We ran DFT-r2SCAN on one impact of a neutral 50 eV Ar atom on fluorinated monoclinic HfO2(-111) at a coverage of 18.3 F nm⁻² (incident along the normal, aimed at a point 0.1 Å from the middle of the widest gap between the top atoms, on a line that passes 1.73 Å from F 1.0 Å above the top and 1.85 Å from F 0.3 Å above the top, slab at 0 K) (remark: not checked against measurements; a longer run might end differently; one trajectory, not a mean; too near zero to tell its sign) and found that its permanent energy change of the relaxed substrate and any sputtered or scattered species at rest, referenced to the unbombarded substrate and free projectile is 0.07 eV. When one impact of a neutral 25 eV Ar atom on (100)-oriented silicon with 13.5 × 10¹⁴ fluorine atoms/cm² added to its bare p(2×2) asymmetric-dimer surface (incident along the normal, aimed at a point 0.1 Å from the highest Si atom, on a line that passes 1.30 Å from F 0.8 Å above the top and 1.50 Å from F 0.6 Å above the top, slab at 0 K) is calculated with RPBE on r2SCAN geometries (remark: not checked against measurements; one trajectory, not a mean), the permanent energy change of the relaxed substrate and any sputtered or scattered species at rest, referenced to the unbombarded substrate and free projectile is 1.14 eV. When one impact of a neutral 25 eV Ar atom on Si0.5Ge0.5(100)-(2×1), with one Cl on each dimer atom (incident along the normal, aimed at a point 0.1 Å from the middle of the widest gap between the top atoms, on a line that passes 1.85 Å from Ge 1.2 Å below the top and 0.23 Å from Ge 2.5 Å below the top, slab at 0 K) is calculated with DFT-r2SCAN (remark: not checked against measurements; one trajectory, not a mean), the permanent energy change of the relaxed substrate and any sputtered or scattered species at rest, referenced to the unbombarded substrate and free projectile is 6.62 eV. When one impact of a neutral 50 eV Ar atom on clean (111) surface of copper (incident along the normal, aimed at a point 0.1 Å from the highest Cu atom, on a line that passes 0.10 Å from Cu at the top and 1.36 Å from Cu 2.1 Å below the top, slab at 0 K) is calculated with r2SCAN+rVV10 on r2SCAN geometries (remark: not checked against measurements; a longer run might end differently; one trajectory, not a mean; too near zero to tell its sign), the permanent energy change of the relaxed substrate and any sputtered or scattered species at rest, referenced to the unbombarded substrate and free projectile is 0.07 eV. We ran r2SCAN+rVV10 on r2SCAN geometries on one impact of a neutral 15 eV He atom on clean (100) surface of tungsten (incident along the normal, on a line that passes 1.21 Å from W at the top and 1.58 Å from W at the top, slab at 0 K) (remark: not checked against measurements; one trajectory, not a mean; too near zero to tell its sign) and found that its permanent energy change of the relaxed substrate and any sputtered or scattered species at rest, referenced to the unbombarded substrate and free projectile is 0.00 eV. When one impact of a neutral 25 eV Ar atom on rearranged form of amorphous SiO2 with F (incident along the normal, on a line that passes 0.81 Å from F at the top and 1.47 Å from Si 1.3 Å below the top, slab at 0 K) is calculated with RPBE on r2SCAN geometries (remark: not checked against measurements; one trajectory, not a mean; a learned potential made the glass), the permanent energy change of the relaxed substrate and any sputtered or scattered species at rest, referenced to the unbombarded substrate and free projectile is 2.72 eV.